Simulation summary

Formula  Space group  Method  Result
Y2Ir3GaSi4  P-4m2, No. 115  DFT-r2SCAN  electric field gradient Vzz at Y 4.68 ×10²¹ V/m²; (Vxx − Vyy)/Vzz at the Y site 0.33; electric field gradient Vzz at Ga -4.38 ×10²¹ V/m²; (Vxx − Vyy)/Vzz at the Ga site 0.00; magnitude of CQ(Ga) 18.1 MHz; highest Ga NQR frequency 9.05 MHz
ZnGaAlTe2Se2  C2  r²SCAN+rVV10  electric field gradient Vzz at Te -25.7 ×10²¹ V/m²; (Vxx − Vyy)/Vzz at the Te site 0.74; electric field gradient Vzz at Se -18.9 ×10²¹ V/m²; (Vxx − Vyy)/Vzz at the Se site 0.47
LuScO3  P63cm, No. 185  DFT-r2SCAN  electric field gradient Vzz at Sc -7.04 ×10²¹ V/m²; (Vxx − Vyy)/Vzz at the Sc site 0.00; magnitude of CQ(Sc) 37.4 MHz; highest Sc NQR frequency 8.02 MHz
CoRh2Al4  P4/mmm  DFT-r2SCAN  electric field gradient Vzz at Al 1.41 ×10²¹ V/m²; (Vxx − Vyy)/Vzz at the Al site 0.71; magnitude of CQ(Al) 5.01 MHz; highest Al NQR frequency 1.39 MHz